According to HSE06, Mg on Al's site next to a vacancy of N in wurtzite AlN in P63mc (charge -1, spin 1/2, about Cs symmetry, nucleus: N with 4 Al at 1.88 to 1.90 Å, 1.9 Å from the atom with the most spin, mean of 2 alike) has an isotropic ¹⁴N hyperfine coupling a of 12.7 MHz, an axial ¹⁴N hyperfine coupling b (A∥ = a + 2b) of 1.12 MHz, a quadrupole coupling eQVzz/h of ¹⁴N of 0.13 MHz, a field-gradient asymmetry η of 0.87, a net spin on the atom (in its Voronoi cell) of 0.025 electrons and a net s spin on the atom (in its PAW sphere) of 0.004 electrons.